Computed values

| Compound | Case | Method | Remark | Result |
|---|---|---|---|---|
| a-InGaZnO4 (cooling rate 3 K/ps) | O atom (bonded to 2 Ga and 1 Zn; 2.97 Å from the defect) at an O vacancy holding one H (charge -1; as H on metal; the missing O was bonded to 2 Ga and 2 Zn; nearest metals Zn at 1.3 Å, Zn at 1.6 Å, Ga at 2.3 Å, In at 2.8 Å and Ga at 3.2 Å) | LAK on r2SCAN geometries | such values missed their lab check; a learned potential made the glass; it may ionize in a larger cell; metals trap two of the electrons, and in HSE06 such forms are almost never as stable as charge +1 | nuclear quadrupole coupling constant C_Q of ¹⁷O 3.69 MHz |
| amorphous In-Ga-Zn oxide (In:Ga:Zn = 3:2:1) | O atom (bonded to 2 In and 2 Ga at 1.86 to 2.49 Å), defect-free, quenched sample 1 | r²SCAN | such values missed their lab check; a learned potential made the glass; the sign means little, as η is near 1 | nuclear quadrupole coupling constant C_Q of ¹⁷O -3.11 MHz; asymmetry η_Q of the quadrupole coupling tensor 0.99 |
| amorphous Ga2O3 | O atom (bonded to 4 Ga; 3.64 Å from the defect) at interstitial H (charge -1; as a hydroxyl; nearest metals Ga at 2.4 Å, Ga at 2.4 Å, Ga at 2.8 Å, Ga at 3.2 Å and Ga at 3.4 Å) | r²SCAN | such values missed their lab check; a learned potential made the glass; metals trap two of the electrons, and in HSE06 such forms are almost never as stable as charge +1; includes a lasting rearrangement of the glass | nuclear quadrupole coupling constant C_Q of ¹⁷O 3.11 MHz; asymmetry η_Q of the quadrupole coupling tensor 0.81 |
| amorphous In-Ga-Zn oxide (In:Ga:Zn = 2:2:1) | O atom (bonded to 3 Ga; 2.56 Å from the defect) at interstitial H (charge -1; as H on metal; nearest metals Zn at 1.7 Å, Ga at 1.7 Å, Ga at 3.1 Å, Ga at 3.4 Å and Zn at 3.5 Å) | LAK on r2SCAN geometries | such values missed their lab check; a learned potential made the glass; usually not the lowest form at this charge | nuclear quadrupole coupling constant C_Q of ¹⁷O 6.11 MHz |
| amorphous In-Ga-Zn oxide (In:Ga:Zn = 5:1:6) | O atom (bonded to 2 In, 1 Ga and 1 Zn at 1.89 to 2.44 Å), defect-free, quenched sample 1 | r²SCAN | such values missed their lab check; a learned potential made the glass | nuclear quadrupole coupling constant C_Q of ¹⁷O -2.92 MHz; asymmetry η_Q of the quadrupole coupling tensor 0.63 |
| glassy In2O3 | O atom (bonded to 3 In; 3.16 Å from the defect) at an O vacancy holding two H (charge +2; as one H on metal and a hydroxyl; the missing O was bonded to 4 In; nearest metals In at 2.0 Å, In at 2.1 Å, In at 2.7 Å, In at 2.8 Å and In at 3.8 Å) | HSE06 on r2SCAN geometries | such values missed their lab check; a learned potential made the glass | nuclear quadrupole coupling constant C_Q of ¹⁷O 6.09 MHz |
| amorphous indium gallium zinc oxide with an atomic ratio of In:Ga:Zn = 4:2:3 | O atom (bonded to 1 In and 2 Ga; 3.36 Å from the defect) at interstitial H (charge +1; as a hydroxyl; nearest metals Zn at 2.5 Å, In at 2.6 Å, In at 2.9 Å, In at 3.1 Å and Ga at 3.2 Å) | LAK on r2SCAN geometries | such values missed their lab check; a learned potential made the glass | nuclear quadrupole coupling constant C_Q of ¹⁷O 5.06 MHz |
| amorphous indium gallium zinc oxide with an atomic ratio of In:Ga:Zn = 3:1:2 | O atom (bonded to 4 In at 2.12 to 2.36 Å), defect-free, quenched sample 3 | r2SCAN with semicore states | such values missed their lab check; a learned potential made the glass | nuclear quadrupole coupling constant C_Q of ¹⁷O 2.98 MHz |